crystal; case; theory; remark; result
wurtzite polymorph of Al₀.₇₅Sc₀.₂₅N with P substituting for 8.33 of every 100 anions; 0 GPa, one Al₃₆Sc₁₂P₄N₄₄ quasirandom supercell, spatially uniform +P to −P switching through P6_3/mmc; GGA-PBEsol; not checked against measurements; "switching barrier 173.6 meV per formula unit; energy of the reversed state relative to the start, with the dopants left in place 31.0 meV per formula unit; spontaneous polarization (half the charge switched along c) 103.6 μC/cm²"
polar o-phase ZrO₂ (Pca2_1) doped with Y on 6.25% of cation sites, with 1.56% of the O sites vacant for charge compensation and a further 3.12% vacant uncompensated; 0 GPa, one Zr₃₀Y₂O₆₁ quasirandom supercell, spatially uniform +P to −P switching, cross-plane oxygen motion through Pbcm; r²SCAN; not checked against measurements; "switching barrier 138.2 meV per formula unit; energy of the reversed state relative to the start, with the dopants left in place 20.4 meV per formula unit; spontaneous polarization (half the charge switched along c) 68.2 μC/cm²"
HfO₂, polar orthorhombic phase (Pca21); (111) film, εxx = εyy = +2%, lowest unconstrained switching pathway found, 32 f.u. switched; r2SCAN+rVV10; "not checked against measurements; the saddle is unconfirmed; may be too low"; switching barrier 26.7 meV per formula unit
polar orthorhombic (Pca21) Hf0.5Zr0.5O2 with Sc on 3.12% of the cation sites and Ta on 3.12% of the cation sites; stress-free, one quasi-random Hf15Zr15ScTaO64 cell, uniform polarization reversal with oxygen crossing the cation planes, through Pbcm; r2SCAN+rVV10; not checked against measurements; "switching barrier 148.4 meV per formula unit; energy of the reversed state relative to the start, with the dopants left in place 0.3 meV per formula unit; spontaneous polarization (half the charge switched along c) 67.6 μC/cm²"
wurtzite AlN with Mg on 4.17% of the cation sites and Ti on 4.17% of the cation sites; stress-free, one quasi-random Al44Mg2Ti2N48 cell, lowest unconstrained path found for polarization reversal in 48 formula units; r²SCAN; not checked against measurements; switching barrier 84.7 meV per formula unit
polar orthorhombic (Pca21) Hf0.75Zr0.25O2 with uncompensated vacancies on 1.56% of the O sites; stress-free, one quasi-random Hf24Zr8O63 cell, lowest unconstrained path found for polarization reversal in 32 formula units; r2SCAN+rVV10; "not checked against measurements; a path that begins at a vacancy wasn't tried"; switching barrier 57.7 meV per formula unit
HfO₂ (Pca2₁) doped with Te at 3.12% of the cation sublattice; mechanically free, single SQS configuration Hf₃₁TeO₆₄, uniform polarization flip, spacer layers turn polar and polar layers turn into spacers; r2SCAN+rVV10; not checked against measurements; "switching barrier 89.5 meV per formula unit; energy of the reversed state relative to the start, with the dopants left in place 0.0 meV per formula unit; spontaneous polarization (half the charge switched along c) 51.8 μC/cm²"
In/Ta co-substituted Pca2₁ Hf₀.₅Zr₀.₅O₂ (In on 12.5% of cation sites, Ta on 12.5% of cation sites); zero stress, single Hf₁₂Zr₁₂In₄Ta₄O₆₄ SQS, lowest-energy unconstrained switching path found, 32 f.u. reversed; r2SCAN+rVV10; not checked against measurements; switching barrier 48.4 meV per formula unit
wurtzite GaN alloyed with In at 25% of the cation sites; zero stress, single Ga₃₆In₁₂N₄₈ SQS, lowest-energy unconstrained switching path found, 48 f.u. reversed; GGA-PBEsol; not checked against measurements; switching barrier 108.0 meV per formula unit
ZrO₂ (Pca2₁) doped with Ti at 6.25% of the cation sublattice; (111) film, +1% biaxial strain, Zr₃₀Ti₂O₆₄ SQS cell, homogeneous polarization switching via Pbcm with O crossing the cation planes; HSE06 on r2SCAN+rVV10 geometries; not checked against measurements; switching barrier 167.2 meV per formula unit
polar orthorhombic ZrO₂ containing Ge on 12.5% of the cation sites in a planar arrangement, adjacent cation planes normal to the a axis being filled in turn; Zr₂₈Ge₄O₆₄ cell relaxed to zero stress, P reversal in 32 f.u., lowest-energy path obtained with no constraints imposed; r2SCAN+rVV10; not checked against measurements; switching barrier 14.6 meV per formula unit
polar o-phase Hf₀.₅Zr₀.₅O₂ (Pca2_1) doped with Sc on 6.25% of cation sites, with 1.56% of the O sites vacant for charge compensation and a further 1.56% vacant uncompensated; stress-free, one Hf₁₅Zr₁₅Sc₂O₆₂ SQS, homogeneous ferroelectric reversal along the tetragonal-mediated path; r2SCAN+rVV10; not checked against measurements; "switching barrier 39.8 meV per formula unit; energy of the reversed state relative to the start, with the dopants left in place 4.1 meV per formula unit; spontaneous polarization (half the charge switched along c) 49.4 μC/cm²"
wurtzite AlN with Sc on 16.7% of the cation sites; stress-free, one quasi-random Al40Sc8N48 cell, uniform polarization reversal through the layered hexagonal structure; r2SCAN+rVV10; not checked against measurements; "switching barrier 149.4 meV per formula unit; energy of the reversed state relative to the start, with the dopants left in place 1.1 meV per formula unit"
Pca21-phase ZrO₂ doped with 3.12% La and 3.12% Al (cation-site basis) and containing 1.56% compensating O vacancies (O-site basis); 0 GPa, one Zr₃₀LaAlO₆₃ quasirandom supercell, spatially uniform +P to −P switching, cross-plane oxygen motion through Pbcm; LDA; not checked against measurements; "switching barrier 121.3 meV per formula unit; energy of the reversed state relative to the start, with the dopants left in place 0.4 meV per formula unit; spontaneous polarization (half the charge switched along c) 67.0 μC/cm²"
HfO₂ in the polar orthorhombic Pca2_1 structure with Zr replacing 25% of the cations, the dopants filling adjacent (001) cation planes of the polar phase in turn; uniform switching with interconversion of polar and spacer layers, Hf₂₄Zr₈O₆₄ supercell, no external stress; LDA; "not checked against measurements; another path to the same state is lower"; switching barrier 138.3 meV per formula unit
polar Pca2₁ HfO₂ containing Sb on 18.8% of cation sites together with compensating O-site vacancies on 4.69% of O sites; zero stress, single Hf₂₆Sb₆O₆₁ SQS, lowest-energy unconstrained switching path found, 32 f.u. reversed; GGA-PBEsol; not checked against measurements; switching barrier 40.5 meV per formula unit
polar Pca2₁ Hf₀.₅Zr₀.₅O₂ containing La on 6.25% of cation sites together with compensating O-site vacancies on 1.56% of O sites; (111) film, -3% biaxial strain, Hf₁₅Zr₁₅La₂O₆₃ SQS cell, homogeneous polarization switching via Pbcm with O crossing the cation planes; GGA-PBEsol; not checked against measurements; "switching barrier 115.2 meV per formula unit; energy of the reversed state relative to the start, with the dopants left in place 16.0 meV per formula unit; spontaneous polarization (half the charge switched along c) 63.4 μC/cm²"
polar Pca2₁ ZrO₂ containing Ca on 3.12% of cation sites together with compensating O-site vacancies on 1.56% of O sites; ε = +2% (biaxial), (111) film, Zr₃₁CaO₆₃ SQS supercell, uniform P reversal along the tetragonal-mediated path; r2SCAN+rVV10; not checked against measurements; "switching barrier 18.2 meV per formula unit; energy of the reversed state relative to the start, with the dopants left in place 7.8 meV per formula unit; spontaneous polarization (half the charge switched along c) 42.3 μC/cm²; spontaneous polarization (normal to the film) 24.0 μC/cm²"
polar orthorhombic HfO₂ containing Ce on 12.5% of the cation sites in a planar arrangement, adjacent cation planes normal to the a axis being filled in turn; Hf₂₈Ce₄O₆₄ cell relaxed to zero stress, P reversal in 32 f.u., lowest-energy path obtained with no constraints imposed; HSE06 on r2SCAN+rVV10 geometries; not checked against measurements; switching barrier 66.3 meV per formula unit
wurtzite Ga₀.₇₅Sc₀.₂₅N alloyed with Gd at 12.5% of the cation sites; 0 GPa, one Ga₃₀Sc₁₂Gd₆N₄₈ quasirandom supercell, spatially uniform +P to −P switching through P6_3/mmc; LDA; not checked against measurements; "switching barrier 179.8 meV per formula unit; energy of the reversed state relative to the start, with the dopants left in place 3.3 meV per formula unit"
polar Pca2₁ ZrO₂ containing Sr on 3.12% of cation sites together with compensating O-site vacancies on 1.56% of O sites; (001) film, +2% biaxial strain, Zr₃₁SrO₆₃ SQS cell, homogeneous polarization switching via Pbcm with O crossing the cation planes; r²SCAN; not checked against measurements; "switching barrier 153.2 meV per formula unit; energy of the reversed state relative to the start, with the dopants left in place 0.0 meV per formula unit; spontaneous polarization (half the charge switched along c) 70.4 μC/cm²"
Pca21-phase Hf₀.₅Zr₀.₅O₂ doped with 3.12% Al and 3.12% Ga (cation-site basis) and containing 1.56% compensating O vacancies (O-site basis); stress-free, one Hf₁₅Zr₁₅AlGaO₆₃ SQS, homogeneous ferroelectric reversal along the tetragonal-mediated path; GGA-PBEsol; "not checked against measurements; the tetragonal structure is distorted"; "switching barrier 45.0 meV per formula unit; energy of the reversed state relative to the start, with the dopants left in place 32.9 meV per formula unit; spontaneous polarization (half the charge switched along c) 45.6 μC/cm²"
polar Pca2₁ Hf₀.₅Zr₀.₅O₂ containing Sc on 6.25% of cation sites together with compensating O-site vacancies on 1.56% of O sites; (111)-oriented film at -2% epitaxial strain, biaxial, one Hf₁₅Zr₁₅Sc₂O₆₃ special quasirandom structure, uniform switching in which polar layers become spacers and vice versa; LDA; not checked against measurements; "switching barrier 47.0 meV per formula unit; energy of the reversed state relative to the start, with the dopants left in place 19.9 meV per formula unit; spontaneous polarization (half the charge switched along c) 56.9 μC/cm²"
Pca21-phase Hf₀.₅Zr₀.₅O₂ doped with 12.5% Al and 6.25% Ti (cation-site basis) and containing 3.12% compensating O vacancies (O-site basis); mechanically free, single SQS configuration Hf₁₃Zr₁₃Al₄Ti₂O₆₂, uniform polarization flip, spacer layers turn polar and polar layers turn into spacers; r2SCAN+rVV10; "not checked against measurements; a more distorted form of the stress-free polar phase is lower"; "switching barrier 33.8 meV per formula unit; energy of the reversed state relative to the start, with the dopants left in place -0.6 meV per formula unit; spontaneous polarization (half the charge switched along c) 39.7 μC/cm²"